With rev-vdW-DF2//r2SCAN+rVV10, we obtain for tricarbonyl(trimethylenemethane)ruthenium adsorbed on a full inhibitor layer of acetylacetone (enol) (bound by Hacac → C5H7O2* + ½ H2; 3.3 per nm²) on bare molybdenum(110) (surface cell area 1.54 nm²) (remark: not checked against measurements) an adsorption energy of the intact molecule, negative when bound of -0.45 eV.